* Ru/Mo(2 ML)/Ru(0001) with the overlayer pseudomorphic, single adatom: r²SCAN+rVV10 (remark: a lower site may have been missed; the adatom is partly embedded, or the surface buckles under it; the added element's arrangement is assumed) shortest distance to an Mo atom at the most stable adsorption site 2.35 Å, perpendicular height over the clean surface's highest atom, in the most favorable site 1.76 Å, Bader charge at the most stable site -0.53 e, adatom local spin magnetic moment, magnitude, by Hirshfeld analysis at the energetically most favourable site 0.00 μ_B